crystal, symmetry, method, ε1 at 633 nm, ε2 at 633 nm
Cu4HfSi4Zr2, Immm, DFT-r2SCAN, 12, 20
NiRhRuTa, Pmmm, DFT-r2SCAN, 13, 40
hexagonal close-packed rhenium, -, DFT-r2SCAN, 3.0, 23
Cu2GeNi, I4/mmm, DFT-r2SCAN, -10, 15
CaPd2Sn, R-3m, DFT-r2SCAN, -3.4, 4.2
Al3Pt2Ru, P4/mmm, DFT-r2SCAN, -5.8, 16
InLa2Ni2Pd5, P4/mbm, DFT-r2SCAN, -1.4, 23
Al3Ga2Sr2, C2/m, DFT-r2SCAN, 3.8, 22
Co3NiB4, Pm, DFT-r2SCAN, -0.68, 27
WC-type chromium monocarbide, P-6m2, DFT-r2SCAN, 17, 35
Ag12ZnAl6, R-3, DFT-r2SCAN, -18, 18
AcORhSb, P4/nmm, DFT-r2SCAN, 9.8, 13